Computed values

the ScAlN2 (010) (Pmc21) [wurtzite (10-10)]/PbSe (100) (Fm-3m) interface was studied in r2SCAN+rVV10 with HSE06 band edges, where its band offset VBM(ScAlN2) − VBM(PbSe) equals -1.26 eV and its band offset CBM(ScAlN2) − CBM(PbSe) equals 2.64 eV.